sinoite (Si2N2O), vanadium substitutional on Si, charge -2, spin 3/2, about C1 symmetry, nucleus: Si with 1 O at 1.65 Å and 3 N at 1.65 to 1.76 Å, 2.99 Å from the atom with the most spin
functional: DD-PBE0 on HSE06 geometries
remark: the isotropic part lacks core polarization
isotropic hyperfine constant a(²⁹Si): -7.95 MHz
anisotropic ²⁹Si hyperfine constant b (A∥ = a + 2b): -0.36 MHz